First-principles data

[hybrid DFT (HSE06)] (110)-oriented Au4Si surface (space group I-42m), 8.0 Å slab: density of states N(E) averaged over approximately EF ± 0.2 eV = 0.090 states/eV per atom
[r²SCAN+SOC] (101)-oriented Al5CuRh4 surface (space group P4/mmm), 11.6 Å slab: density of states N(E) averaged over approximately EF ± 0.2 eV = 0.384 states/eV per atom
[r²SCAN+rVV10] (100)-oriented Al5CoNi4 surface (space group C2/m), 11.7 Å slab: density of states N(E) averaged over approximately EF ± 0.2 eV = 0.503 states/eV per atom
[SG4] PtGeSb (space group P21/c), (010) surface, 6.4 Å film: density of states N(E) averaged over approximately EF ± 0.2 eV = 0.169 states/eV per atom
[DFT (PBEsol)] (100)-oriented Co4Ni2Ru surface (space group I4mm), 6.3 Å slab (remark: doubtful: the cells may differ in a second way, such as a distortion that only some of them made, so their differences needn't come from the stated change): density of states N(E) averaged over approximately EF ± 0.2 eV = 1.324 states/eV per atom, spin polarization near the Fermi level = -47.07 %, largest local magnetic moment (spin contribution) = 1.914 μ_B
[mBEEF] (110)-oriented Mo2TaTi surface (space group P4mm), 11.1 Å slab: density of states N(E) averaged over approximately EF ± 0.2 eV = 0.983 states/eV per atom
[hybrid DFT (HSE06)] Zr2WTiTe8 (space group C2/m), sheet, 2 layers: density of states N(E) averaged over approximately EF ± 0.2 eV = 0.475 states/eV per atom
[r²SCAN+rVV10] AgPt4 (space group C2/m): density of states N(E) averaged over approximately EF ± 0.2 eV = 1.326 states/eV per atom
[vdW-DF2] Au6Ag2Zn3 (space group C2/m), (001) surface, 10.3 Å film: density of states N(E) averaged over approximately EF ± 0.2 eV = 0.293 states/eV per atom
[HSE12s] (101)-oriented AlPb2Ti5 surface (space group I4/mcm), 11.6 Å slab: density of states N(E) averaged over approximately EF ± 0.2 eV = 0.749 states/eV per atom
[DFT (PBEsol)] (101)-oriented CaLa4N4 surface (space group I4/m), 8.9 Å slab: density of states N(E) averaged over approximately EF ± 0.2 eV = 0.610 states/eV per atom
[DFT (PBEsol)] (100)-oriented As2SeSiY4 surface (space group I-4m2), 11.5 Å slab: density of states N(E) averaged over approximately EF ± 0.2 eV = 0.196 states/eV per atom
[DFT (r2SCAN)] (110)-oriented Ag2S6TiV2 surface (space group C2/m), 9.5 Å slab: density of states N(E) averaged over approximately EF ± 0.2 eV = 0.295 states/eV per atom
[DFT (PBEsol)] (110)-oriented Pt3V2Zn surface (space group P4/mmm), 7.7 Å slab: density of states N(E) averaged over approximately EF ± 0.2 eV = 1.024 states/eV per atom
[PBEsol+SOC] CoLaSb2 (space group P4/nmm): density of states N(E) averaged over approximately EF ± 0.2 eV = 0.619 states/eV per atom, largest local magnetic moment (spin contribution) = 0.892 μ_B, maximum absolute local orbital moment = 0.057 μ_B
[MVS] (010)-oriented N2TaY surface (space group Pnma), 8.0 Å slab: density of states N(E) averaged over approximately EF ± 0.2 eV = 0.331 states/eV per atom
[hybrid DFT (HSE06)] (100)-oriented AsLaNiRhSn surface (space group P4/nmm), 12.8 Å slab: density of states N(E) averaged over approximately EF ± 0.2 eV = 0.452 states/eV per atom
[DFT (r2SCAN)] (100)-oriented CaCuGe2Pt surface (space group I-4m2), 8.4 Å slab: density of states N(E) averaged over approximately EF ± 0.2 eV = 0.449 states/eV per atom
[DFT-LDA] Ag2Sn, (100) film, approx. thickness 7 Å, Zr instead of the outermost Sn (remark: doubtful): density of states N(E) averaged over approximately EF ± 0.2 eV = 0.800 states/eV per atom
[r²SCAN+D3(BJ)] (110)-oriented In2PdSc surface (space group C2/m), 9.0 Å slab: density of states N(E) averaged over approximately EF ± 0.2 eV = 0.576 states/eV per atom
[HSEsol] (101)-oriented Ag4Ca5Zn surface (space group P4/mmm), 10.7 Å slab: density of states N(E) averaged over approximately EF ± 0.2 eV = 0.524 states/eV per atom
[DFT-LDA] (101)-oriented MgNiSc surface (space group P4/mmm), 9.1 Å slab: density of states N(E) averaged over approximately EF ± 0.2 eV = 0.791 states/eV per atom
[DFT (r2SCAN)] (110)-oriented N2ScZr surface (space group P4/mmm), 9.0 Å slab: density of states N(E) averaged over approximately EF ± 0.2 eV = 0.182 states/eV per atom
[DFT (r2SCAN)] plutonium monoantimonide (PuSb) (space group Fm-3m), (001) face, 6.2 Å slab: density of states N(E) averaged over approximately EF ± 0.2 eV = 0.275 states/eV per atom, spin polarization near the Fermi level = 91.72 %, largest local magnetic moment (spin contribution) = 5.087 μ_B
[DFT (PBEsol)] In3La2Rh2 (space group C2/m): density of states N(E) averaged over approximately EF ± 0.2 eV = 0.658 states/eV per atom, Voigt–Reuss–Hill shear modulus = 28.69 GPa, Hill Young's modulus EH = 77.69 GPa, Poisson's ratio (Hill) = 0.354, longitudinal acoustic velocity (polycrystalline average) = 3.825 km s⁻¹, S-wave velocity of the polycrystalline material = 1.819 km s⁻¹
[MS-PBEl] Cu3Al5 (space group C2/m), (100) surface, 4.6 Å film (remark: doubtful): density of states N(E) averaged over approximately EF ± 0.2 eV = 0.340 states/eV per atom
[DFT (r2SCAN)] (010)-oriented AgAl5Co2Cu2 surface (space group Cm), 4.0 Å slab: density of states N(E) averaged over approximately EF ± 0.2 eV = 0.601 states/eV per atom
[r²SCAN+SOC] Ag5Cu2 (space group I4/mmm), (110) surface, 10.0 Å film: density of states N(E) averaged over approximately EF ± 0.2 eV = 0.309 states/eV per atom
[r²SCAN+D3(BJ)-ATM] YAgAl (space group P-6m2), (11-20) surface, 11.4 Å film (remark: doubtful: the cells may differ in a second way, such as a distortion that only some of them made, so their differences needn't come from the stated change): density of states N(E) averaged over approximately EF ± 0.2 eV = 0.651 states/eV per atom
[DFT (r2SCAN)] (11-20)-oriented Al3HfPd4 surface (space group R-3m), 6.6 Å slab: density of states N(E) averaged over approximately EF ± 0.2 eV = 0.401 states/eV per atom
[HISS] GePt4Y, (001) film, about 14 Å thick, orientation given in the ordered crystal's axes, with lanthanum in place of the outermost yttrium: density of states N(E) averaged over approximately EF ± 0.2 eV = 0.259 states/eV per atom
[HSEsol] (110)-oriented MoTi5 surface (space group P-1), 5.3 Å slab: density of states N(E) averaged over approximately EF ± 0.2 eV = 0.806 states/eV per atom